According to GGA-PBEsol, rock-salt GaN (Fm-3m) has a calculated E$_{g}$ of 0.52 eV. When GaN (hexagonal, P63mc) is measured, the band gap is 3.45 eV.

According to HISS, Ta$_{4}$CoSi (P4/mcc, no. 124) has a density of states N(E) averaged over approximately E$_{F}$ ± 0.4 eV of 0.479 states/eV per atom.

At the r²SCAN level, Rh substituting for Al in purple plague (AuAl2) (Fm-3m) (1 in 32) shows a cell parameter a of 6.007 angstrom, an avg. dopant–NN distance (4 neighbors) of 2.738 angstrom and a relative change in mean atomic volume of -0.150 %.

At the LDA level, the (110) surface plane of ordered Mg$_{0.5}$Hg$_{0.5}$Te (I$\bar{4}$2d, no. 122) (d$_{slab}$ = 9.1 Å) shows a conduction band minimum below the vacuum level of 4.10 eV.

At the GGA-PBEsol level, the (100) surface of ScIn4N5 (I4/m) (14.6 Å film) shows an ionisation energy of 4.39 eV.

At the r²SCAN+rVV10 level, a nanosheet of CoSbS$_{3}$ (C2/m, no. 12) (thickness 1 layer) shows an avg. NN distance r$_{NN}$ of 2.315 angstrom, a distance between the outermost atomic planes of 2.935 angstrom and a cell parameter a of 6.113 angstrom.

According to SevenNet-0 (machine-learned potential), potassium lanthanum sulfide (R$\bar{3}$m, no. 166) has a formation energy from the elements of -1.93 eV per atom.

According to PET-OMat-S (machine-learned potential), the (010) surface plane of Ca$_{3}$Ga$_{2}$Ge$_{2}$ (Immm, no. 71) (d$_{slab}$ = 11.1 Å) has a specific surface energy of 0.76 J/m2.

According to MACE-MPA-0 (machine-learned potential), the (100) surface plane of HfZr$_{2}$N (Cmc2$_{1}$, no. 36) (d$_{slab}$ = 6.4 Å) has a specific surface energy of 1.96 J/m2.

According to LDA, NiCu6Zn (P4/mmm) has a calculated E$_{g}$ of 0.00 eV.

At the HSE level, Sn substituting for Sb in half-Heusler MgPdSb (F$\bar{4}$3m, no. 216) (x_Sn = 7.69%) shows a density of states N(E) averaged over approximately E$_{F}$ ± 0.4 eV of 0.333 states/eV per atom.

According to HSE, the (010) surface plane of AgBi$_{2}$Se$_{3}$Cl (P2$_{1}$/m, no. 11) (d$_{slab}$ = 6.1 Å) has a conduction band minimum below the vacuum level of 3.93 eV.

At the r²SCAN level, Mg$_{4}$Zn$_{12}$S$_{4}$Te$_{11}$I (Cm, no. 8) shows a cell parameter a of 14.74 angstrom, a lattice constant b of 17.05 angstrom and a cell parameter along the c axis of 8.558 angstrom.

According to r²SCAN+rVV10, the (111) surface plane of Rb$_{2}$RuI$_{6}$ (Fm$\bar{3}$m, no. 225) (d$_{slab}$ = 19.1 Å) (remark: doubtful: it includes the strain energy of another functional's geometry) has a specific surface energy of 0.15 J/m2.

At the GGA-PBEsol level, La$_{2}$S$_{2}$Po (P$\bar{3}$m1, no. 164) shows a calculated largest energy gap near the Fermi level of 1.585 eV and a calculated HOMO-LUMO energy gap ΔE$_{HL}$ of 1.585 eV.

At the LDA level, MnAl$_{2}$Ge (Cmcm, no. 63) shows a magnetic moment of 0.00 Bohr magnetons per atom.

At the HSE level, the (100) surface plane of In$_{6}$GaSn$_{2}$ (C2/m, no. 12) (d$_{slab}$ = 18.6 Å) shows a calculated E$_{g}$ of 0.00 eV.

According to HISS, the (001) surface plane of ordered Ga$_{0.5}$Al$_{0.5}$P (P2/m, no. 10) (d$_{slab}$ = 19.4 Å) has a conduction band minimum below the vacuum level of 3.76 eV.

At the r²SCAN+rVV10 level, a neutral vacancy on the S sublattice (site 1 of 4) in GeSb$_{4}$S$_{7}$ (P$\bar{3}$m1, no. 164) (36-atom supercell, referenced to the pure elements) (remark: doubtful: it includes the strain energy of another functional's geometry) shows an E$_{f}$ of 1.15 eV.

According to HSE, La$_{2}$BiSbO$_{4}$Te$_{2}$ (Amm2, no. 38) has a calculated E$_{g}$ of 1.29 eV.

According to HSE, a neutral Zr-on-W antisite defect (site 2 of 2) in Zr$_{3}$W$_{3}$N$_{4}$ (C2, no. 5) (30-atom supercell, referenced to the pure elements) (remark: doubtful: it includes the strain energy of another functional's geometry) has an E$_{f}$ of -3.07 eV.

At the r²SCAN+D3(BJ)+SOC level, RbZnI$_{3}$ (C2/m, no. 12) (remark: doubtful: it includes the strain energy of another functional's geometry) shows a formation energy from the elements of -1.31 eV per atom.

At the HSE level, the (100) surface plane of Ni$_{4}$ZnAl (C2/m, no. 12) (d$_{slab}$ = 3.8 Å) shows a calculated E$_{g}$ of 0.00 eV.

According to HSE, Ta substituting for V in NbVO5 (P21/m) (25% Ta) has a cell parameter a of 4.016 angstrom, a lattice constant b of 3.723 angstrom, a cell parameter along the c axis of 12.39 angstrom, an avg. dopant–NN distance (5 neighbors) of 1.938 angstrom and a relative change in mean atomic volume of 0.997 %.

According to PET-OMAD-S (machine-learned potential), the (010) surface plane of BaAg$_{5}$Ga$_{2}$ (Immm, no. 71) (d$_{slab}$ = 3.8 Å) has a specific surface energy of 0.92 J/m2.

According to HSE, the (010) surface of Ta6W5Mo (Immm) (13.6 Å film) (remark: doubtful: it includes the strain energy of another functional's geometry) has a specific surface energy of 3.16 J/m2.

At the r²SCAN level, NbZrTi$_{2}$As$_{2}$ (Cmcm, no. 63) shows a density of states N(E) averaged over approximately E$_{F}$ ± 0.4 eV of 0.636 states/eV per atom, a VRH shear modulus G of 72.75 GPa, a VRH Young's modulus of 189.0 GPa, a Poisson's ratio ν$_{H}$ in the Hill approximation of 0.299, a longitudinal acoustic velocity (polycrystalline average) of 6.016 km/s and a transverse elastic wave velocity in the polycrystal of 3.222 km/s.

According to r²SCAN+D3(BJ), Pd substituting for Si in orthorhombic silicon diselenide (substituted fraction x = 1/16) has a substitution energy of 2.65 eV.

At the rev-vdW-DF2 level, the (110) surface of PdAgZn2 (Fm-3m) (8.7 Å film) (remark: doubtful: it includes the strain energy of another functional's geometry) shows a specific surface energy of 1.16 J/m2.

According to HSE, a neutral Cd-on-Te antisite defect (site 2 of 3) in Mg$_{2}$Cd$_{3}$HgTe$_{6}$ (P$\bar{4}$m2, no. 115) (24-atom supercell, referenced to the pure elements) (remark: doubtful: it includes the strain energy of another functional's geometry) has an E$_{f}$ of 4.14 eV.

At the rev-vdW-DF2 level, the (110) surface plane of BaGaTaO$_{5}$ (C2/c, no. 15) (d$_{slab}$ = 10.7 Å) shows an ionisation energy of 5.51 eV.

At the HSE12s level, the (10$\bar{1}$0) surface plane of Pd$_{5}$Sn (R32, no. 155) (d$_{slab}$ = 5.5 Å) (remark: doubtful: it includes the strain energy of another functional's geometry) shows a specific surface energy of 1.46 J/m2.